Calculated properties

When tetrakis(dimethylamido)hafnium adsorbed on a full inhibitor layer of trichloro(propyl)silane (bound by Si(nPr)Cl3 + H* → SiC3H7Cl2* + HCl; 2.5 per nm²), less one molecule per cell, on a-HfO2 slab with 6.7 surface OH per nm² (1.19 nm² surface unit cell) is calculated with rev-vdW-DF2//r²SCAN+rVV10 (remark: not checked against measurements; one patch of a glass that a learned potential made), the molecular adsorption energy (negative if bound) is -0.82 eV. We ran optB88-vdW//rev-vdW-DF2 on Rh4Al13 (C2/m, #12) and found that its formation enthalpy at 298 K including harmonic vibrational contributions is -0.618 eV atom⁻¹. When O2 as a molecular interstitial in an amorphous oxide with cation composition In:Ga = 3:1 (at a site beside a void where it rests at charge 0 as a triplet O2 molecule, with O bonded to In at 2.57 Å, and O bonded to In at 2.47 Å) is calculated with HSE06 (relaxed in HSE06) (remark: a learned potential made the glass; not checked against measurements, and a related check on crystals missed; one site in one model), the transition level (0/−2) below Ec is 0.66 eV, the acceptor level (0/−1) below Ec is 0.76 eV and the double acceptor level (−1/−2) below Ec is 0.55 eV. When polar o-Hf0.5Zr0.5O2 with 6.25% of the cations replaced by Mg and 3.12% of the O sites left vacant as compensation ((001) thin film under -2% epitaxial strain, equal biaxial, one Hf15Zr15Mg2O62 SQS supercell, single-domain, Cartesian 1 along the longest lattice vector of the polar cell, 3 along +P with fluorite as the zero of polarization) is calculated with r²SCAN (remark: not checked against measurements), the piezoelectric tensor element e33 is 0.17 C/m2, the piezoelectric tensor element e31 is 0.33 C/m2, the piezoelectric tensor element e32 is -1.20 C/m2, the piezoelectric tensor element e15 is 0.27 C/m2 and the piezoelectric tensor element e24 is 0.96 C/m2.